Computed values

lithium ruthenium oxide LiRuO<sub>3</sub> (space group R3c)
functional: DFT-r2SCAN
remark: without LO-TO splitting
highest zone-center phonon: 760 cm-1

scandium carbodiimide (Sc<sub>2</sub>(CN<sub>2</sub>)<sub>3</sub>) (space group R-3c)
functional: DFT-r2SCAN
remark: without LO-TO splitting
highest zone-center phonon: 2279 cm-1

MgSi<sub>2</sub>B<sub>2</sub>O<sub>8</sub> (space group Pnma)
functional: DFT-r2SCAN
remark: without LO-TO splitting
highest zone-center phonon: 1280 cm-1

GeSb4SiO7(BO3)2 (space group P1)
functional: DFT-HSE06
remark: without LO-TO splitting
highest zone-center phonon: 1376 cm-1

CaSn(CO<sub>3</sub>)<sub>2</sub> (space group R-3)
functional: DFT-HSE06
remark: without LO-TO splitting
highest zone-center phonon: 1463 cm-1

RhSiTe (space group P21/c)
functional: HSEsol
remark: without LO-TO splitting
highest zone-center phonon: 455 cm-1

CsPb2I5 (space group Cmmm)
functional: r2SCAN+rVV10
remark: without LO-TO splitting
highest zone-center phonon: 111 cm-1

lead hafnium oxide Pb<sub>2</sub>HfO<sub>4</sub> (space group Pbam)
functional: B3LYP
remark: without LO-TO splitting
highest zone-center phonon: 643 cm-1

Cs<sub>2</sub>Lu<sub>4</sub>Ga<sub>4</sub>Hf<sub>4</sub>O<sub>21</sub> (space group P3)
functional: r2SCANh
remark: without LO-TO splitting
highest zone-center phonon: 703 cm-1

AgThNSe (space group P4/nmm)
functional: DFT-HSE06
remark: without LO-TO splitting
highest zone-center phonon: 554 cm-1

cesium cadmium aluminum phosphide CsCdAlP<sub>2</sub> (space group Cccm)
functional: r2SCANh
remark: without LO-TO splitting
highest zone-center phonon: 417 cm-1

Cs<sub>2</sub>AuPO<sub>4</sub> (space group C2/m)
functional: DFT-r2SCAN
remark: without LO-TO splitting
highest zone-center phonon: 1120 cm-1